First-principles data

According to ωB97M-V//ωB97X-D3(BJ), gaseous Zn(GeH3)Cl (name: chloro(germyl)zinc) has a Ge 4p share of the orbital emptied by vertical ionization of 50 %, a Cl 3p share of the orbital emptied by vertical ionization of 19 %, a Zn 4s share of the orbital emptied by vertical ionization of 11 %, a H 1s share of the orbital emptied by vertical ionization of 9 %, a share of the orbital emptied by vertical ionization that lies outside the free atoms' occupied shells of 8 % and a root-mean-square radius of the orbital emptied by vertical ionization of 2.1 Å.
At the ωB97M-V//ωB97X-D3(BJ) level, gaseous GeH(OH) (name: hydrido(hydroxo)germanium) shows a Ge 4p share of the orbital emptied by vertical ionization of 42 %, a Ge 4s share of the orbital emptied by vertical ionization of 21 %, a H 1s share of the orbital emptied by vertical ionization of 19 %, a O 2p share of the orbital emptied by vertical ionization of 14 % and a root-mean-square radius of the orbital emptied by vertical ionization of 1.7 Å.
According to ωB97M-V//ωB97X-D3(BJ), gaseous GeH3(SiH3) (name: (silyl)germane) has a Ge 4p share of the orbital emptied by vertical ionization of 36 %, a Si 3p share of the orbital emptied by vertical ionization of 34 %, a H 1s share of the orbital emptied by vertical ionization of 24 %, a share of the orbital emptied by vertical ionization that lies outside the free atoms' occupied shells of 5 % and a root-mean-square radius of the orbital emptied by vertical ionization of 1.8 Å.
According to ωB97M-V//ωB97X-D3(BJ), gaseous GeH(NH2)2 (name: diamidohydridogermanium) has a Ge 4p share of the orbital emptied by vertical ionization of 40 %, a N 2p share of the orbital emptied by vertical ionization of 32 %, a Ge 4s share of the orbital emptied by vertical ionization of 16 %, a H 1s share of the orbital emptied by vertical ionization of 9 % and a root-mean-square radius of the orbital emptied by vertical ionization of 1.8 Å.
According to ωB97M-V//ωB97X-D3(BJ), gaseous GeMeEt (name: ethyl(methyl)germanium) has a Ge 4p share of the orbital emptied by vertical ionization of 46 %, a C 2p share of the orbital emptied by vertical ionization of 22 %, a Ge 4s share of the orbital emptied by vertical ionization of 18 %, a H 1s share of the orbital emptied by vertical ionization of 8 % and a root-mean-square radius of the orbital emptied by vertical ionization of 1.8 Å.
According to ωB97M-V//ωB97X-D3(BJ), gaseous Zr(GeH3)Cl3 (name: trichloro(germyl)zirconium) has a Ge 4p share of the orbital emptied by vertical ionization of 51 %, a Zr 4d share of the orbital emptied by vertical ionization of 24 %, a H 1s share of the orbital emptied by vertical ionization of 11 %, a Zr 5s share of the orbital emptied by vertical ionization of 6 %, a share of the orbital emptied by vertical ionization that lies outside the free atoms' occupied shells of 6 % and a root-mean-square radius of the orbital emptied by vertical ionization of 1.7 Å.
At the ωB97M-V//ωB97X-D3(BJ) level, gaseous GeH2(py) (name: dihydrido(pyridine)germanium) shows a Ge 4p share of the orbital emptied by vertical ionization of 60 %, a Ge 4s share of the orbital emptied by vertical ionization of 21 %, a H 1s share of the orbital emptied by vertical ionization of 15 % and a root-mean-square radius of the orbital emptied by vertical ionization of 1.7 Å.
According to ωB97M-V//ωB97X-D3(BJ), gaseous GeHEt (name: ethylhydridogermanium) has a Ge 4p share of the orbital emptied by vertical ionization of 50 %, a C 2p share of the orbital emptied by vertical ionization of 18 %, a Ge 4s share of the orbital emptied by vertical ionization of 17 %, a H 1s share of the orbital emptied by vertical ionization of 11 % and a root-mean-square radius of the orbital emptied by vertical ionization of 1.8 Å.
At the ωB97M-V//ωB97X-D3(BJ) level, gaseous GeMe2F (name: fluorodimethylgermanium) shows a Ge 4p share of the orbital emptied by vertical ionization of 51 %, a Ge 4s share of the orbital emptied by vertical ionization of 16 %, a C 2p share of the orbital emptied by vertical ionization of 14 %, a F 2p share of the orbital emptied by vertical ionization of 6 %, a H 1s share of the orbital emptied by vertical ionization of 6 % and a share of the orbital emptied by vertical ionization that lies outside the free atoms' occupied shells of 4 %.
At the ωB97M-V//ωB97X-D3(BJ) level, gaseous GeH2(GeH3) (name: (germyl)dihydridogermanium) shows a Ge 4p share of the orbital emptied by vertical ionization of 81 %, a H 1s share of the orbital emptied by vertical ionization of 8 %, a Ge 4s share of the orbital emptied by vertical ionization of 7 % and a root-mean-square radius of the orbital emptied by vertical ionization of 1.8 Å.
At the ωB97M-V//ωB97X-D3(BJ) level, gaseous GeHF (name: fluorogermylene) shows a Ge 4p share of the orbital emptied by vertical ionization of 42 %, a H 1s share of the orbital emptied by vertical ionization of 25 %, a Ge 4s share of the orbital emptied by vertical ionization of 20 %, a F 2p share of the orbital emptied by vertical ionization of 10 % and a root-mean-square radius of the orbital emptied by vertical ionization of 1.6 Å.
According to ωB97M-V//ωB97X-D3(BJ), gaseous GeMe2(NMe2) (name: (dimethylamido)dimethylgermanium) has a Ge 4p share of the orbital emptied by vertical ionization of 44 %, a N 2p share of the orbital emptied by vertical ionization of 20 %, a Ge 4s share of the orbital emptied by vertical ionization of 13 %, a C 2p share of the orbital emptied by vertical ionization of 9 %, a H 1s share of the orbital emptied by vertical ionization of 9 % and a root-mean-square radius of the orbital emptied by vertical ionization of 2.0 Å.
According to ωB97M-V//ωB97X-D3(BJ), gaseous GeMe2 (name: dimethylgermanium) (remark: a structure keeps a stray imaginary mode) has a Ge 4p share of the orbital emptied by vertical ionization of 46 %, a C 2p share of the orbital emptied by vertical ionization of 21 %, a Ge 4s share of the orbital emptied by vertical ionization of 21 %, a H 1s share of the orbital emptied by vertical ionization of 7 % and a root-mean-square radius of the orbital emptied by vertical ionization of 1.8 Å.
According to ωB97M-V//ωB97X-D3(BJ), gaseous GeMeCl (name: chloro(methyl)germanium) has a Ge 4p share of the orbital emptied by vertical ionization of 33 %, a C 2p share of the orbital emptied by vertical ionization of 22 %, a Ge 4s share of the orbital emptied by vertical ionization of 20 %, a Cl 3p share of the orbital emptied by vertical ionization of 17 % and a root-mean-square radius of the orbital emptied by vertical ionization of 1.9 Å.